First-principles data

r2SCAN+rVV10 run on one Ca atom on a free-standing octahedral (1T) SnS₂ monolayer missing one S atom from its upper face, deposited from above, final relaxed position finished: electrons lost by Ca according to Bader charge analysis = 1.49 e, Hirshfeld moment on Ca = 0.00 Bohr magnetons, total magnetic moment = 0.0 Bohr magnetons, nearest-neighbor Ca–S distance = 2.67 angstrom, nearest-neighbor Ca–Sn distance = 2.96 angstrom